DFT results

Zr2VFe3 in R-3m, parallel spin configuration by r²SCAN → theoretical band gap 0.00 eV
LaGd2SnO in P4/mmm by PBEsol+U (remark: not the ground state) → volume 23.0 Å³/atom